Calculated properties

La<sub>5</sub>Y<sub>3</sub>O<sub>12</sub> [P3m1, #156], O-site vacancy
functional: the study of a defect (r²SCAN, against HSE06's band edges)
formation energy of V_O at midgap in the O-poor limit: -2.53 eV

ordered CdTe<sub>0.75</sub>S<sub>0.25</sub> [Pmm2, #25]
functional: the study of doping limits (r²SCAN+rVV10, against HSE06's band edges)
n-type doping limit below the conduction band minimum: -0.49 eV
VBM-referenced Fermi energy at the hole-doping limit: -0.22 eV